First-principles data

With rVV10, we obtain for ordered SnSiTe2.25S0.75 [P1, triclinic] a theoretical energy gap of 0.87 eV.
Calculations on In3AsSb2 [Imm2] with PET-MAD-S 1.6 (machine-learned potential) yield a volume per atom of 32.6 Å^3/atom.
With PBEsol, we obtain for BiPb [P-6m2, hexagonal] a bulk elastic modulus of 53 GPa.
With optB88-vdW, we obtain for O5TiW [Pmn21, orthorhombic] a theoretical energy gap of 1.19 eV.